DFT results

compound, space group, case, functional, result, expt.
TaCu2Al, P4mm, -, PET-OMat-S (machine-learned potential), lowest ω_opt(Γ) (< 0 if imaginary) 118.7 1/cm, -
PbGeSSe, R3m, -, DFT (PBEsol), lowest ω_opt(Γ) (< 0 if imaginary) 38.21 1/cm, -
InSe, I4/mcm, -, r2SCAN+SOC, lowest ω_opt(Γ) (< 0 if imaginary) -52.57 1/cm, -
BaLaScO4, I4mm, -, SevenNet-0+D3(BJ) (machine-learned potential), lowest ω_opt(Γ) (< 0 if imaginary) -96.93 1/cm, -
wurtzite InN, P63mc, -, DFT (r2SCAN), lowest ω_opt(Γ) (< 0 if imaginary) 87.18 1/cm, -
Cd3ZnS4, P-43m, -, DFT (r2SCAN), lowest ω_opt(Γ) (< 0 if imaginary) 54.47 1/cm; mean high-frequency relative permittivity 5.516, -
ordered W0.5Mo0.5O3, P4cc, "ε_biax = -1.5% in the (100) plane, all other strains zero", DFT (PBEsol), lowest ω_opt(Γ) (< 0 if imaginary) -185.1 1/cm, -
B2 CoAl, -, "+2.25% [001] uniaxial strain, lateral dimensions fixed", DFT (PBEsol), lowest ω_opt(Γ) (< 0 if imaginary) 327.1 1/cm, -
ScAsSe2Te, -, "atomically thin sheet, keeping the ScSbSe2Te lattice", DFT (PBEsol), lowest ω_opt(Γ) (< 0 if imaginary) 56.26 1/cm, -
SiO2, Fd-3m, +0.5% biaxial strain in the (111) plane, DFT (PBEsol), lowest ω_opt(Γ) (< 0 if imaginary) -73.57 1/cm, -
alpha-V2O5, Pmmn, 1 GPa, PBE+D3(BJ), lowest ω_opt(Γ) (< 0 if imaginary) 66.44 1/cm; mean high-frequency relative permittivity 5.772; orientationally averaged refractive index in the long-wavelength limit 2.402, "V2O5 (Pmmn) at ambient pressure: electronic permittivity = 4, refractive index = 2.42"
CoPd3GeSi3, Pm, -, PET-OMat-S (machine-learned potential), lowest ω_opt(Γ) (< 0 if imaginary) 92.08 1/cm, -
SnO2, P42/mnm, keeping the RuO2 lattice, DFT-LDA, lowest ω_opt(Γ) (< 0 if imaginary) -221.4 1/cm, -
GeSi11, P3m1, -, DFT (PBEsol), lowest ω_opt(Γ) (< 0 if imaginary) 62.53 1/cm, -
Y4S5O, Cm, -, MACE-MPA-0+D3(BJ) (machine-learned potential), lowest ω_opt(Γ) (< 0 if imaginary) 72.00 1/cm, -
Nb2CN, R-3m, under uniaxial strain of +0.8% in the [0001] direction, DFT (PBE), lowest ω_opt(Γ) (< 0 if imaginary) 159.3 1/cm, -